formula	case	method	remark	ε(+1/0) − E_VBM, ZnO [eV]
O vacancy with 2 N in place of 2 O beside it near the interface of amorphous Al2O3 on ZnO(11-20)	at a depth of 0.5 Å in amorphous Al2O3 from interface 1	r2SCAN	one site in one model; the glass itself may hold the carrier; the same calculation in HSE06 missed its lab check	1.21